Simulation summary

With SevenNet-l3i5 (machine-learned potential), we obtain for HfTiO4 (I41md) a volume of 11.7 Å^3/atom.

With MACE-MPA-0 (machine-learned potential), we obtain for MgHgS2 (P-4m2) a volume of 25.1 Å^3/atom.